Mg3WP4 (space group Pca21) / r2SCAN+rVV10 / formation energy per atom -0.48 eV atom⁻¹
triclinic Zr3Ca5Ge6SiTeO28 (space group P1, No. 1) / r²SCAN / formation energy per atom -2.64 eV atom⁻¹